Simulation summary

Experimentally, CsCrCl3 (phase not stated) has a Néel temperature of 16 K (neutron diffraction). We ran r2SCAN+U fit to orders, Monte Carlo on cesium chromium trichloride (No. 9) (transition: Néel) and found that its Néel temperature from energy mapping is 120 K.